Computed values

tetragonal YTi2InC (yttrium titanium indium carbide) [P4/mmm, #123]
functional: GGA-PBEsol
(ρλ)_ab: 15.86 10⁻¹⁶ Ω m²
ρλ along the c-axis: 15.65 10⁻¹⁶ Ω m²
ν (Hill average): 0.220
polycrystalline P-wave velocity: 6.333 km/s
polycrystalline shear wave velocity: 3.793 km/s
Debye temperature from elastic constants: 482.3 K

titanium nitride, (001) plane strained biaxially by +0.5%
functional: optPBE-vdW
(ρλ)_ab: 6.208 10⁻¹⁶ Ω m²
ρλ along the c-axis: 6.084 10⁻¹⁶ Ω m²
elastic strain energy: 0.913 meV atom⁻¹
mean biaxial stress (tension positive): 3.176 GPa

tetragonal TiIn3 intermetallic [I4/mmm, #139]
functional: r²SCAN
(ρλ)_ab: 17.04 10⁻¹⁶ Ω m²
ρλ along the c-axis: 18.12 10⁻¹⁶ Ω m²

trigonal diyttrium carbide [P-3m1, #164]
functional: GGA-PBEsol
(ρλ)_ab: 13.57 10⁻¹⁶ Ω m²
ρλ along the c-axis: 28.08 10⁻¹⁶ Ω m²